Compound, Space group, Case, Functional, E_vac − EF [eV]
Sr4Ca3Au2, C2/m, "(010) facet, 4.1 Å film", r2SCAN+D4, 2.48
Sc3Pd2, P4/mmm, "(110) surface, 6.9 Å film", HSE, 3.48